Calculated properties

## LiMg2InSe4 (Pmn21), Zn on In's site
r2SCAN+rVV10 with HSE06 band edges results
remark: further charges may be stable
photoluminescence linewidth at 300 K for recombination of a conduction-band electron with the defect in charge state 0: 0.47 eV

## (10-10) Ba5In2Al2IrO13Cl surface (No. 194), Ba4Al2O3Cl termination above 2 O
r²SCAN results
sphere-integrated magnetic moment of the topmost iridium atoms: 0.82 Bohr magnetons

## (100) RuRh4Al5 surface (No. 123), RuRh4 termination above 5 Al
r²SCAN results
E_vac − EF: 4.17 eV

## As2S0.75Se2.25 (No. 14), random alloy
r2SCAN+rVV10 results
formation energy per atom: -0.14 eV atom⁻¹

## bixbyite In2O3 (Ia-3), vacancy of O next to interstitial H
HSE06 results
μ_spin(q = +3): 0 Bohr magnetons

## BaSrPdAl (No. 160)
r2SCAN+rVV10 results
area-normalized exfoliation energy: 37.2 meV/Å^2
layer exfoliation energy (ΔE_exf): 157 meV atom⁻¹
Fermi-level DOS of the isolated layer: 0.78 per eV per atom
work function difference ΔΦ between the two faces of the monolayer: 0.03 eV
M_tot (monolayer): 0.06 μB per formula unit

## Sr2InGa7 (P-4m2), (100) surface, ending in SrGa4 over SrInGa3
r²SCAN results
E_vac − EF: 3.77 eV

## HfO2 (Pca21), Zr on Hf's site next to interstitial H
r²SCAN results
binding energy Eb (positive = bound) for Zr_{Hf}[0] + H_{i}[+] -> (Zr_{Hf}–H_{i})[+]: 0.00 eV
binding energy Eb (positive = bound) for Zr_{Hf}[0] + H_{i}[-] -> (Zr_{Hf}–H_{i})[-]: 0.07 eV